We ran rev-vdW-DF2 on r²SCAN+rVV10 geometries on one B atom on a free-standing h-BN sheet one atomic layer thick with a hole made by removing one six-membered ring, its 6 edge atoms each bearing a single H (in its as-landed position) and found that its net spin moment is 1 μB.

When CdSe (space group P63mc) (wurtzite structure, in shear on (0001) along [1-100], other stresses relaxed) is calculated with RPBE (remark: the same calculation in r2SCAN missed its lab check), the ideal shear strength (first peak of the true stress) is 2.62 GPa.

When a gain peak (mostly the symmetric Si-H stretch of SiH2 bonded to Cl and O) in the infrared difference spectrum (after less before, reacting groups only, field normal to the surface, 20 cm-1 line width) of the step O-SiMe3* + SiH2Cl2 → O-SiH2Cl* + SiMe3Cl (earlier: SiMe3(NMe2) binds at O-H and loses NMe2 as HNMe2) on α-cristobalite SiO2(101) with 4.9 single silanols per nm² (1.6 nm² cell) is calculated with r²SCAN+rVV10 (remark: not checked against measurements; the product may have lower forms), the infrared intensity gained (per cell, as that of one line of the same height) is 21 km/mol.

When an O atom (bonded to 2 In and 2 Ga; to 3 In and 1 Ga without the defect; 2.17 Å from the defect) at an O vacancy (charge +2; the missing O was bonded to 2 In and 2 Ga; nearest metals Ga at 2.3 Å, In at 2.3 Å, Ga at 2.4 Å, In at 2.6 Å and Ga at 3.4 Å) in amorphous oxide of In and Ga in the atomic ratio 3:1 is calculated with DFT-r2SCAN (remark: not checked against measurements; a learned potential made the glass; includes a lasting rearrangement of the glass; without the cell's charged background, about 0.2 eV higher per unit of positive charge; with the core hole its sign may differ), the initial-state O 1s binding-energy shift (relative to its element's mean in the defect-free film) is 0.83 eV and the initial-state O 1s binding-energy shift (relative to the same atom without the defect) is 0.86 eV.

We ran r²SCAN+rVV10 on 2-atom Mn cluster on CH<sub>3</sub>-covered Si(111) with full coverage of one CH<sub>3</sub> on each top-layer Si atom (no reaction with the surface) (remark: this method missed its lab check; may include a change of the surface itself; an atom lies within the surface; rests on an intact structure that is metastable against reacting with the surface; the flat form isn't level) and found that its energy of the heaped or upright form less the flat-lying form is -0.76 eV.

When a Ti atom (bonded to 5 O at 1.75 to 2.18 Å and 1 N at 2.06 Å; bonded to the added O; 1.9 Å into the amorphous Al2O3 from the electrode's outer plane) at interstitial O (1.7 Å into the amorphous Al2O3 from the electrode's outer plane) in a stack of TiN(001)/amorphous Al<sub>2</sub>O<sub>3</sub>/TiN(001) with an excess of 5.2 O atoms nm⁻² is calculated with DFT-r2SCAN (remark: one small model of the interface; the stack has a lower, rebuilt form; includes a wider rearrangement of the stack; atoms move off their sites), the Bader charge of Ti (ground state) is 2.27 e and the gain of electrons on the atom with a core hole (in the bands within about 1 eV of the Fermi level) is 0.94.

We ran HISS on a near-interface N vacancy complexed with 2 F atoms at HfO<sub>2</sub>/GaN(0001) (interface 1 (HfO<sub>2</sub> on Ga-polar GaN(0001)), 1.5 Å into the GaN) (remark: one site in one model; the defect moves or rebonds away from this site; includes a wider rearrangement of the stack; not checked against measurements) and found that its binding energy (positive if bound) relative to 2 free F atoms (charge +1 before and after) is 8.91 eV, its binding energy (positive if bound) relative to 2 free F atoms (Fermi level at the VBM of GaN) is 4.96 eV, its binding energy (positive if bound) relative to 2 free F atoms (Fermi level at mid-gap of GaN) is 8.91 eV and its binding energy (positive if bound) relative to 2 free F atoms (Fermi level at the CBM of GaN) is 9.06 eV.

When a C atom (in a molecule with no bond to the surface; bonded to 2 F and 2 C; one of 4 alike) of intact adsorbed octafluorocyclobutane on non-crystalline Al<sub>2</sub>O<sub>3</sub> carrying 7.2 OH per nm² of surface (surface concentration Γ = 0.90 nm⁻²) is calculated with HSE06 ΔSCF on r²SCAN+rVV10 geometries (remark: not checked against measurements; one small patch, and a learned potential made the glass; the surface is metastable, as it has a lower form; a bond of the surface opens), the core-level C 1s binding-energy shift (relative to C bonded to 2 F and 2 C in gaseous C4F8) is -0.89 eV.